{"formula": "Pb3Zr2O7", "sg": "I4/mmm", "xc": "GGA-PBEsol", "hole eff. mass (directional harmonic avg.) [m_e]": 0.528}